[PBEsol] GaB4As3PSb [P1] (remark: doubtful): average electron effective mass = 0.30 m0
[SCAN+rVV10] Al2PAs [#166]: average electron effective mass = 0.21 m0
[r2SCAN] Sr2ScTaO6 [#123], constrained to the Ba2ScTaO6 lattice (remark: doubtful): average electron effective mass = 0.48 m0
[r2SCAN] RuAuF6 [#163] (remark: doubtful: the gap is so narrow that the bands may be inverted): average electron effective mass = 1.24 m0
[TASK] Al4ZrGeS10 [#38], (100) in-plane biaxial strain of +1%, no out-of-plane cell relaxation (remark: doubtful): average electron effective mass = 1.23 m0
[rVV10] C4H10N4Te2 [#2], 4 GPa: average electron effective mass = 2.12 m0
[TASK] SbS2 [#12], (001) in-plane biaxial strain of +3%: average electron effective mass = 0.87 m0
[LDA] GaSbAl4N2P4 [#8]: average electron effective mass = 0.33 m0
[PBEsol+D3] CsKZn2Sb2 [#164] (remark: doubtful): average electron effective mass = 0.06 m0
[mBJ] calcium tetraborate [#63], (001) in-plane biaxial strain of +3.6% (remark: doubtful): average electron effective mass = 3.70 m0
[HSE06] MgPb3S4 [C2/m], -1% biaxial strain in the (001) plane: average electron effective mass = 0.25 m0
[PBEsol] BaMgC2N4 [#166]: average electron effective mass = 0.73 m0